Simulation summary

According to PBEsol on r2SCAN geometries, Si solute in Mo₂N (space group No. 141) (chemical potentials bounded by the elemental phases or spontaneous vacancy formation, competing compounds not considered) (remark: the same calculation in r2SCAN missed its lab check; the host's order may not be its lowest; the perfect host can distort, which makes this less sure; may not be converged with the cell's size; this route is in doubt) has a Mo-rich equilibrium activation enthalpy of diffusion via V_Mo, with its most stable site as the zero of energy of 2.75 eV and an activation energy for Mo-vacancy-mediated diffusion at equilibrium under N-rich conditions, referenced to the most stable site of 2.45 eV.
According to optB86b-vdW on r2SCAN geometries, Si solute in MoN (space group No. 62) (chemical potentials bounded by the elemental phases or spontaneous vacancy formation, competing compounds not considered) (remark: the same calculation in r2SCAN missed its lab check; the perfect host can distort, which makes this less sure; may not be converged with the cell's size; this route is in doubt) has a Mo-rich equilibrium activation enthalpy of diffusion via V_Mo, with its most stable site as the zero of energy of 3.25 eV and an activation energy for Mo-vacancy-mediated diffusion at equilibrium under N-rich conditions, referenced to the most stable site of 2.17 eV.
At the PBEsol on r2SCAN geometries level, Co solute in MoC (space group No. 187) (chemical potentials bounded by the elemental phases or spontaneous vacancy formation, competing compounds not considered) (remark: the same calculation in r2SCAN missed its lab check) shows a Mo-rich equilibrium activation enthalpy of diffusion via V_Mo, with its most stable site as the zero of energy of 9.04 eV, an activation energy for C-vacancy-mediated diffusion at equilibrium under Mo-rich conditions, referenced to the most stable site of 5.44 eV, an activation energy for Mo-vacancy-mediated diffusion at equilibrium under C-rich conditions, referenced to the most stable site of 8.59 eV and a C-rich equilibrium activation enthalpy of diffusion via V_C, with its most stable site as the zero of energy of 6.79 eV.
According to r2SCAN, Cu solute in MoP (space group No. 187) (chemical potentials bounded by the elemental phases or spontaneous vacancy formation, competing compounds not considered) (remark: this method missed its lab check; this route is in doubt) has a Mo-rich equilibrium activation enthalpy of diffusion via V_Mo, with its most stable site as the zero of energy of 7.13 eV and an activation energy for Mo-vacancy-mediated diffusion at equilibrium under P-rich conditions, referenced to the most stable site of 4.57 eV.
At the PBEsol on r2SCAN geometries level, Ru solute in Mo₂C (space group No. 60) (chemical potentials bounded by the elemental phases or spontaneous vacancy formation, competing compounds not considered) (remark: the same calculation in r2SCAN missed its lab check; this route is in doubt) shows a Mo-rich equilibrium activation enthalpy of diffusion via V_Mo, with its most stable site as the zero of energy of 5.41 eV and an activation energy for Mo-vacancy-mediated diffusion at equilibrium under C-rich conditions, referenced to the most stable site of 5.10 eV.
According to PBEsol on r2SCAN geometries, Ru solute in MoSi₂ (space group No. 139) (chemical potentials bounded by the elemental phases or spontaneous vacancy formation, competing compounds not considered) (remark: the same calculation in r2SCAN missed its lab check; may not be converged with the cell's size; this route is in doubt) has a Mo-rich equilibrium activation enthalpy of diffusion via V_Mo, with its most stable site as the zero of energy of 9.85 eV and an activation energy for Mo-vacancy-mediated diffusion at equilibrium under Si-rich conditions, referenced to the most stable site of 8.04 eV.